DFT results

* otherwise H-passivated Si(001)-2×1 surface with rebonded SB steps, reaction Ge2H6(g) → Ge2H5* + H* (dissociative adsorption) at the two atoms of the upper terrace's last dimer (bare Si and bare Si), 4.73 nm² surface cell: rev-vdW-DF2//r2SCAN+rVV10 (remark: r2SCAN+rVV10 missed its lab check on barriers) activation barrier (from the adsorbed state) 0.18 eV, transition-state energy (relative to the separated reactants) -0.22 eV, reverse barrier 2.17 eV, overall barrier (largest rise from any state to a later one) 0.18 eV
* CuCl(110) slab, ligand transfer Cl* + Hacnac → acnac* + HCl (acnac = 4-iminopent-2-en-2-olate), which hands acnac to a top Cu atom (originally bonded to 3 Cl), 1.60 nm² surface cell: r2SCAN+rVV10 (remark: this method missed its lab check on barriers; no saddle was found; other bonds change too; the product has a lower form; the whole slab distorted, so it may not be the real surface) activation barrier (from the adsorbed state) 2.57 eV
* clean Si(001)-(2×1), reaction Bi (adatom) + Si (top layer) → Bi (top layer) + Si (adatom) (an adatom's exchange into the top layer), 2.36 nm² surface cell: RPBE//r2SCAN+rVV10 (remark: not checked against measurements) activation barrier 1.33 eV, reverse barrier 1.25 eV
* (101̄0) surface of β-Si₃N₄ covered with NH₂ (4.5 nm⁻²) and NH (4.5 nm⁻²), reaction N-H* + WF6 → N-WF5* + HF (first ligand exchange), 1.32 nm² supercell: HSE06-D3(BJ)//r2SCAN+rVV10 with a ωB97M-V cluster correction (remark: r2SCAN+rVV10 missed its lab check on barriers; other bonds change too) activation barrier (from the adsorbed state) 1.03 eV, transition-state energy (relative to the separated reactants) -0.24 eV, reverse barrier (from the adsorbed products) 1.28 eV, overall barrier (largest rise from any state to a later one, desorption included) 1.03 eV
* Ge(110), with one F on each top Ge atom, etch step (*Ge)GeF3 + HF(g) → *GeH + GeF4(g) (HF breaking the last Ge-Ge back bond; once the site has reacted with 2 F2), 1.36 nm² cell: rev-vdW-DF2//r2SCAN+rVV10 (remark: r2SCAN+rVV10 missed its lab check on barriers) activation barrier (from the adsorbed state) 1.99 eV, transition-state energy (relative to the separated reactants) 1.79 eV
* (101) face of α-cristobalite (SiO₂) bearing 4.9 single silanols (≡Si–OH) per square nanometre, reaction Mg-O-H* + Sn(NMe2)4 → Mg-O-Sn(NMe2)3* + HNMe2 (next cycle's ligand exchange; following O-H* + MgCp2 → O-Mg(C5H5)* + CpH and then O-Mg(C5H5)* + H2O → O-Mg(OH)* + CpH; the grafted Mg is bonded to two O and one OH of the surface), 1.63 nm² supercell: r2SCAN+rVV10 (remark: this method missed its lab check on barriers; a barrierless path may exist; the reference surface relaxed to a lower form; the starting fragment isn't quite the equation's) activation barrier (from the adsorbed state) 0.19 eV, transition-state energy (relative to the separated reactants) -1.95 eV, reverse barrier (from the adsorbed products) 0.69 eV, overall barrier (largest rise from any state to a later one, desorption included) 1.08 eV
* hydroxylated β-Ga₂O₃(010) with 5.8 terminal and 5.8 bridging OH/nm², reaction O-InEt2* + H2O → O-InEt(OH)* + C2H6 (co-reactant's ligand exchange; following O-H* + InEt3 → O-InEt2* + C2H6; the grafted In is bonded to one O and two OH of the surface), 1.37 nm² surface cell: HSE06-D3(BJ)//r2SCAN+rVV10 (remark: r2SCAN+rVV10 missed its lab check on barriers; a higher saddle may lie on the way; a lower path may exist; the saddle covers only a later part of the step) activation barrier (from the adsorbed state) 1.09 eV, transition-state energy (relative to the separated reactants) 0.30 eV
* clean InAs(001)-β2(2×4), reaction PH2C(CH3)3(g) → PHC(CH3)3* + H* (dissociative adsorption) at the two atoms of one dimer (bare As and bare As), the dimer is a top one, 2.96 nm² cell: HSE06-D3(BJ)//r2SCAN+rVV10 (remark: r2SCAN+rVV10 missed its lab check on barriers; the adsorbed state is at another site) activation barrier (from the adsorbed state) 1.87 eV
* Al(111) clean surface, reaction GaMe3 → GaMe2* + Me* (dissociative adsorption), 1.10 nm² surface cell: r2SCAN+rVV10 (remark: this method missed its lab check on barriers) activation barrier (from the adsorbed state) 0.07 eV, transition-state energy (relative to the separated reactants) -0.51 eV, reverse barrier 0.13 eV, overall barrier (largest rise from any state to a later one) 0.07 eV
* hydroxylated hexagonal La₂O₃(0001) at a coverage of 10.0 OH per nm², reaction O-H* + O-AlMe2* → (O)2AlMe* + CH4 (later ligand exchange; following O-H* + AlMe3 → O-AlMe2* + CH4; the grafted Al is bonded to one O and one OH of the surface), 1.20 nm² surface cell: rev-vdW-DF2//r2SCAN+rVV10 (remark: r2SCAN+rVV10 missed its lab check on barriers; may be largely strain; other bonds change too) activation barrier 1.15 eV, reverse barrier (from the adsorbed products) 1.43 eV
* amorphous-phase Al₃O₃N, reaction Al-O + NH3 → Al-NH2 + H-O of one molecule with one Al-O bond, single site selected for low E_TS, d(Al–O) = 1.98 Å, attacked Al bonded to 4 O + 1 N, leaving O to 3 Al, ∠Al–O–Al = 89° and 138° from this bond: PBE0-D3(BJ) on r2SCAN+rVV10 geometries (remark: barely checked against measurements; a learned potential made the glass; other bonds change too; probably about 0.2 eV too low, to judge by coupled cluster on molecules; the search is unsure in glasses with a metal; includes the molecule's move from another atom, where it may react more easily; the attacked bond doesn't fully break; a higher saddle may lie on the way) activation barrier (from the molecule's lowest state beside the bond) 0.55 eV
* β-ZrF₄ (1̄11) facet, ligand transfer F* + SiCl3(CH3) → Cl* + SiFCl2(CH3), which hands Cl to a top Zr atom (originally bonded to 6 F), 1.80 nm² surface cell: ωB97M-V//r2SCAN+rVV10 (remark: r2SCAN+rVV10 missed its lab check on barriers) activation barrier (from the adsorbed state) 1.03 eV, transition-state energy (relative to the separated reactants) 0.39 eV, reverse barrier (from the adsorbed products) 1.26 eV, overall barrier (largest rise from any state to a later one, desorption included) 1.03 eV
* bare GaAs(110) surface, reaction AsH3(g) → AsH2* + H* (dissociative adsorption; AsH2 goes to the In atom and H to the As atom) at two bonded surface atoms (bare In and bare As), 1.35 nm² surface cell: RPBE//r2SCAN+rVV10 (remark: r2SCAN+rVV10 missed its lab check on barriers) activation barrier (from the adsorbed state) 1.25 eV, transition-state energy (relative to the separated reactants) 1.19 eV, reverse barrier 1.33 eV
* (110)-oriented GaP with a clean surface, etch step HCl(g) → Cl (on 1 Ga) + H (on 1 P) (HCl splitting its H-Cl bond, starting over Ga and P), 1.25 nm² surface cell: r2SCAN+rVV10 (remark: not checked against measurements; no saddle was found; the barrier from the intact adsorbed state is unknown) activation barrier (from the start of the path) 0.00 eV
* amorphous InGaZnO₄ with an areal OH density of 6.9 groups/nm², reaction O-H* + O-Ta(NtBu)(NEt2)2* → (O)2Ta(NtBu)(NEt2)* + HNEt2 (later ligand exchange; following O-H* + Ta(NtBu)(NEt2)3 → O-Ta(NtBu)(NEt2)2* + HNEt2; the grafted Ta is bonded to two O of the surface), 1.16 nm² surface cell: RPBE//r2SCAN+rVV10 (remark: r2SCAN+rVV10 missed its lab check on barriers; a higher saddle may lie on the way; a lower path may exist; one patch of a glass that a learned potential made) activation barrier 0.76 eV, reverse barrier (from the adsorbed products) 0.01 eV, overall barrier (largest rise from any state to a later one, desorption included) 0.76 eV
* Rh(111) clean surface, reaction BH3 → BH2* + H* (dissociative adsorption), 0.99 nm² surface cell: rev-vdW-DF2//r2SCAN+rVV10 (remark: r2SCAN+rVV10 missed its lab check on barriers; a higher saddle may lie on the way; a lower path may exist; its electronic state is in doubt; other bonds change too; r2SCAN+rVV10's magnetism here may be an artefact; the saddle covers only a later part of the step) activation barrier (from the adsorbed state) 0.06 eV, transition-state energy (relative to the separated reactants) -2.57 eV
* bare m-ZrO₂(001) surface, etch step CHF3(g) → CF2 (near the surface, with no covalent bond to it) + F (on 2 Zr) + H (on 1 O) (CHF3 breaking its C-F bond), 1.07 nm² surface cell: r2SCAN+rVV10 (remark: not checked against measurements; other bonds change too; the surface is metastable, as it has a lower form) activation barrier (from the adsorbed state) 0.74 eV, transition-state energy (relative to the separated reactants) 0.09 eV, reverse barrier 0.46 eV, overall barrier (largest rise from any state to a later one) 0.74 eV
* diamond(110):H, reaction CH3(g) + H* → CH4(g) (abstraction by a radical) at a surface C atom, 1.07 nm² surface cell: r2SCAN+rVV10 (remark: this method missed its lab check on barriers) activation barrier (from the adsorbed state) 0.37 eV, transition-state energy (relative to the separated reactants) 0.23 eV, reverse barrier (from the adsorbed products) 0.88 eV, overall barrier (largest rise from any state to a later one, desorption included) 0.37 eV
* Si₀.₅Ge₀.₅(100)-(2×1) with its dimer atoms each bearing one Cl, etch step (*Si)SiCl3 + Cl(g) → *Si• + SiCl4(g) (Cl• breaking the last Si-Si back bond; once the site has reacted with 2 Cl2), site with one Si initially bonded to three Cl (2.05, 2.06, 2.06 Å) and one Si (2.46 Å), cell area 1.22 nm²: r2SCAN+rVV10 (remark: this method missed its lab check on barriers; includes the strain of a crowded layer; one random arrangement of the alloy; semilocal DFT tends to lower or remove radicals' barriers) activation barrier (from the adsorbed state) 0.40 eV, reverse barrier (from the adsorbed products) 4.31 eV
* hydroxylated α-Al₂O₃(0001), with 15.3 bridging OH per nm², reaction O-H* + Si(OMe)4 → O-Si(OMe)3* + MeOH (first ligand exchange), 1.37 nm² supercell: RPBE//r2SCAN+rVV10 (remark: r2SCAN+rVV10 missed its lab check on barriers) activation barrier (from the adsorbed state) 1.34 eV, transition-state energy (relative to the separated reactants) 1.76 eV, reverse barrier (from the adsorbed products) 1.38 eV, overall barrier (largest rise from any state to a later one, desorption included) 1.76 eV
* amorphous MgSiO3, reaction Si-O + H2 → Si-H + H-O of one molecule with one Si-O bond, at one 1.63 Å bond picked as typical, with the attacked Si bonded to 4 O, and the leaving O to 1 Si and 2 Mg at angles of 117° and 125° to the bond: r2SCAN on r2SCAN+rVV10 geometries (remark: barely checked against measurements; a learned potential made the glass; other bonds change too; probably about 0.2 eV too low, to judge by coupled cluster on molecules; the search is unsure in glasses with a metal; the highest of 3 saddles; includes the molecule's move from another atom, where it may react more easily; a higher saddle may lie on the way) activation barrier (from the molecule's lowest state beside the bond) 2.12 eV
* otherwise clean GaN(10-10), strained by −1.5% in its plane, reaction CH3* + H* → CH4(g) (recombinative desorption) at two bonded surface atoms (Ga-CH3 and N-H), 1.28 nm² cell: ωB97M-V//r2SCAN+rVV10 (remark: r2SCAN+rVV10 missed its lab check on barriers) activation barrier 2.64 eV, reverse barrier (from the adsorbed products) 1.14 eV
* OH-covered bixbyite In₂O₃(111), bridging OH site density 3.4 per nm², reaction OH* + phenol → OPh* + H2O (surface group's replacement), 1.78 nm² surface cell: r2SCAN+rVV10 (remark: not checked against measurements; no saddle was found; the barrier from the intact adsorbed state is unknown; the product isn't quite the equation's) activation barrier (from the start of the path) 0.00 eV, overall barrier (largest rise from any state to a later one, desorption included) 1.25 eV
* amorphous-phase GeS₂, reaction S-S + H2 → S-H + H-S of one molecule with one S-S bond, at one 2.05 Å bond picked for a low transition state and as typical, with the attacked S bonded to 1 S and 1 Ge, and the leaving S to 1 S and 1 Ge at an angle of 100° to the bond: r2SCAN+rVV10 (remark: barely checked against measurements; a learned potential made the glass; other bonds change too; probably about 0.2 eV too low, to judge by coupled cluster on molecules) activation barrier (from the molecule's lowest state beside the bond) 1.95 eV